{"compound": "interstitial Co inside the layer in free-standing monolayer 2H-MoSe2", "method": "HSE06", "remark": "the same atoms are lower as another defect; such sites, shapes and spins missed their lab check", "net spin moment (charge +1) [μB]": 2, "distance from the Co atom to its nearest neighbour, Mo (charge +1) [Å]": 2.26, "Bader charge of the Co atom (charge +1) [e]": 0.23, "net spin moment (charge 0) [μB]": 1, "distance from the Co atom to its nearest neighbour, Se (charge 0) [Å]": 2.26, "Bader charge of the Co atom (charge 0) [e]": 0.12}
{"compound": "isolated neutral Be–Ga diatomic system", "system": "lowest-energy state found, with respect to the isolated atoms", "method": "scalar-relativistic r2SCAN", "remark": "not checked against measurements", "interaction energy (0.1 Å apart) [eV]": 8753.8, "interaction energy (0.125 Å apart) [eV]": 6090.0, "interaction energy (0.15 Å apart) [eV]": 4421.3, "interaction energy (0.2 Å apart) [eV]": 2516.2, "interaction energy (0.25 Å apart) [eV]": 1547.8, "interaction energy (0.3 Å apart) [eV]": 1018.1}
{"compound": "Y on Al's site in a stack of amorphous Al2O3 between TiN(001) electrodes with 5.2 more O per nm²", "system": "3.6 Å from the electrode's outer plane at interface 1, in the amorphous Al2O3, at a site bonded to 1 N + 5 O, 8.6×10¹³ per cm²", "method": "PBEsol", "remark": "one site in one model; the defect moves or rebonds away from this site; includes a wider rearrangement of the stack; another form of the defect shifts it differently; only its sign was checked against measurements", "shift of the electron barrier (positive if the effective work function rises) [eV]": -0.93}
{"compound": "amorphous InGaZnO4", "system": "O atom (bonded to 2 In and 1 Ga; 3.83 Å from the defect) at an O vacancy (charge +2; the missing O was bonded to 2 In and 1 Zn; nearest metals In at 1.9 Å, In at 2.3 Å, Zn at 2.4 Å, Ga at 3.4 Å and Ga at 3.5 Å)", "method": "r2SCAN", "remark": "not checked against measurements; a learned potential made the glass; includes a lasting rearrangement of the glass; without the cell's charged background, about 0.2 eV higher per unit of positive charge; with the core hole its sign may differ", "initial-state O 1s binding-energy shift (relative to its element's mean in the defect-free film) [eV]": -0.48, "initial-state O 1s binding-energy shift (relative to the same atom without the defect) [eV]": 0.02}
{"compound": "amorphous multicomponent oxide with In, Ga and Zn cations in a mole ratio of 3:1:2", "system": "O atom (bonded to 2 In and 2 Zn; 2.85 Å from the defect) at interstitial H (charge -1; as H on metal; nearest metals Zn at 1.7 Å, In at 1.9 Å, In at 2.8 Å, Zn at 3.0 Å and Zn at 3.2 Å)", "method": "r2SCAN", "remark": "not checked against measurements; a learned potential made the glass; usually not the lowest form at this charge; includes a lasting rearrangement of the glass; without the cell's charged background, about 0.2 eV higher per unit of positive charge; with the core hole its sign may differ", "initial-state O 1s binding-energy shift (relative to its element's mean in the defect-free film) [eV]": 0.27, "initial-state O 1s binding-energy shift (relative to the same atom without the defect) [eV]": -0.24}
{"compound": "SiClI3 adsorbed on Si-terminated PtSi(011) (axes b < a < c)", "method": "RPBE//rev-vdW-DF2", "remark": "the same calculation in rev-vdW-DF2 missed its lab check; a pose with a barely broken bond is lower; some starts fell apart, so it may be short-lived", "adsorption energy (negative if bound) [eV]": 0.32, "formation energy (against HCl(g), SiH4(g), HI(g) and H2(g)) [eV]": -2.08}
{"compound": "Cu", "system": "Ru–vacancy complex (Ru_{Cu}–V_{Cu}), at the energy minimum of the migration path", "method": "PBEsol", "remark": "a rival form or path lies close; this method missed its lab check", "relaxation volume [Å³]": -1.1}
{"compound": "*Ru(CH3)F4 → *RuF4 + *CH3 on the Al-terminated (100) facet of RuAl", "method": "harmonic transition-state theory on r2SCAN+rVV10//rev-vdW-DF2", "remark": "the same calculation in rev-vdW-DF2 missed its lab check on barriers; further bonds break past the saddle", "log10 of the forward rate constant in s⁻¹ (200 °C)": -14.9, "log10 of the forward rate constant in s⁻¹ (300 °C)": -10.1, "log10 of the forward rate constant in s⁻¹ (400 °C)": -6.7, "log10 of the backward rate constant in s⁻¹ (300 °C, per site at unit coverages)": -12.6}
{"compound": "a free-standing (001) film of 6 cation layers cut from tetragonal (P42/nmc) Hf0.5Zr0.5O2", "system": "indexed on a 3.6 × 3.6 × 5.2 Å cell, Hf and Zr in alternate planes, with 2 × (O replaced by 2 F) on each face per 26 Å² cell", "method": "r2SCAN+rVV10", "remark": "not checked against measurements; the film left that phase as it relaxed, and what it became depends on the search", "mean bond length of F bound to 2 cations (at the surface) [Å]": 2.13, "mean Bader charge of F bound to 2 cations (at the surface) [e]": -0.73}
{"compound": "gas-phase reaction Hf(GeH3)(NMe2)3 → Hf(NMe2)3 + GeH3", "method": "PBE0-D3(BJ)", "remark": "not checked against measurements", "bond dissociation enthalpy at 298 K [kJ/mol]": 294.9, "reaction entropy at 298 K and 1 bar [J/(mol K)]": 166}
{"compound": "otherwise H-covered Si(110)", "system": "band of the Si-H stretch of SiH bonded to three Si (2 modes per cell) at the reacting site after the step Cl* + H* → HCl(g) (at two bonded surface atoms (Si-Cl and Si-H)), 1.3 nm² cell", "method": "PBEsol", "remark": "not checked against measurements; the product may have lower forms; rough, from few k-points", "infrared intensity (per cell, summed over both in-plane directions) [km/mol]": 160}
{"compound": "clean TiN(100) surface", "system": "MoO2Cl2 adsorbed on a full inhibitor layer of trimethoxy(phenyl)silane (bound by SiPh(OMe)3 → SiC8H11O2* + CH3O*; 1.1 per nm²), A = 1.78 nm², P = 10 Pa", "method": "transition-state theory on r2SCAN+rVV10", "remark": "not checked against measurements; its electronic state is in doubt; with estimated vibrations", "log10 of the equilibrium fractional coverage by the intact molecule, ignoring reactions (400 °C)": 0.0}
{"compound": "amorphous Si2N2O slab bearing NH2 (1.7 nm⁻²), OH (3.4 nm⁻²) and NH (3.4 nm⁻²)", "system": "reaction NH2* + aniline → NHPh* + NH3, in-plane cell area 1.18 nm²", "method": "ωB97M-V//r2SCAN+rVV10", "remark": "not checked against measurements; its edge-sharing tetrahedra may be unusually reactive; one patch of a glass that a learned potential made; the slab has a lower form", "reaction energy (from the separated reactants to the adsorbed products) [eV]": -0.68, "reaction energy (from the separated reactants to the separated products) [eV]": -0.28, "desorption energy of the gaseous product [eV]": 0.40}
{"compound": "the reaction SiHCl3* → SiHCl2* + Cl* on Si-terminated C54-TiSi2(111)", "method": "optB88-vdW//rev-vdW-DF2", "remark": "not checked against measurements; an adsorbed state has a lower form, perhaps behind a barrier; a pose with a barely broken bond is lower", "reaction energy (each species adsorbed separately) [eV]": -0.42}
{"compound": "electron-attachment-induced cleavage of vapor-phase ZnBrI into neutral ZnI and the atomic bromine anion", "method": "r2SCAN-D4//ωB97X-D3(BJ)", "remark": "not checked against measurements", "thermochemical threshold energy at 0 K [eV]": 0.47}
{"compound": "rutile TiO2 with 1 V for Ti and 1 N for O in 8 formula units", "system": "lowest arrangement found, stress-free, space group Cm, the ideal rutile cell's axes a ≤ b", "method": "PBEsol", "remark": "the same calculation in PBEsol on the r2SCAN+rVV10 structure missed its lab check", "optical permittivity along a": 7.51, "optical permittivity along b": 7.51, "optical permittivity along c": 8.91}